Calculated properties

We ran Stillinger-Weber (force field) on Zn3SeTe2 (P63mc) and found that its volume per atom is 26.5 Å^3/atom.
We ran r²SCAN on Ti2Pd3 (C2/m) and found that its mass density is 9.044 g/cm³, its mean nearest-neighbour distance is 2.663 Å, its lattice constant a is 8.768 Å, its b-axis lattice constant is 3.767 Å, its c-axis length is 6.236 Å and its lattice angle β of the conventional cell is 132.3 deg.
When Cd2ZnS2Te (I-4m2) is calculated with r2SCAN+rVV10, the electron effective mass m* is 0.13 m₀.
When Sr2CaS3 (P-3m1) is calculated with r²SCAN (remark: without LO-TO splitting), the top zone-centre optical mode is 293 1/cm.